Computed values

Compound	Case	Functional	Remark	Result
wet-etch step in which H3PO4 in water breaks the Si-O bond of the SiO2 cluster model Si(OH)3-OSi(OH)3	associative path, 1 extra explicit water, 1 M etchant	LC-ωPBE-D3(BJ)/SMD//B3LYP-D4	this method missed its lab check	largest free energy barrier at 25 °C measured from the reactants or any preceding minimum 74.8 kJ mol⁻¹; common logarithm of the transition-state theory (TST) rate per bond per second in 1 molar etchant at 25 °C -0.3
ruthenium at the Σ17 (410)[001] symmetric tilt boundary in face-centered cubic copper	A = 0.79 nm² per solute	RPBE	only its sign in r2SCAN was checked against measurements	effect of solute on work of separation, per solute atom, Rice-Wang (positive = cohesion-enhancing, negative = embrittling), ground-state solute site on either fracture surface 0.01 eV
amorphous In-Ga oxide (In:Ga = 1:2)	O atom (bonded to 3 Ga; 2.68 Å from the defect) at interstitial H (charge -1; as H on metal; nearest metals In at 1.7 Å, In at 2.3 Å, Ga at 3.0 Å, In at 3.1 Å and Ga at 3.1 Å)	r2SCAN	not checked against measurements; a learned potential made the glass; usually not the lowest form at this charge; without the cell's charged background, about 0.2 eV higher per unit of positive charge; with the core hole its sign may differ	initial-state contribution to the O 1s binding energy shift from the average over O atoms in the defect-free film 0.17 eV; O 1s binding energy shift without final-state effects, relative to the same atom in the absence of the defect -0.03 eV
gas-phase dissociative ionization e⁻ + V(NtBu)H3 → V(NtBu)H2 + H⁺ + 2 e⁻	-	r2SCAN-D4//ωB97X-D3(BJ)	not checked against measurements	thermodynamic threshold energy at 0 K 16.02 eV